[r²SCAN] Ru at the fcc Rh Σ9 (114)[1-10] symmetric tilt GB, solute in place of a boundary-plane Rh atom, 1 per 1.23 nm² (remark: this method missed its lab check): solute binding energy relative to a substitutional site in bulk Rh, negative if bound = -0.02 eV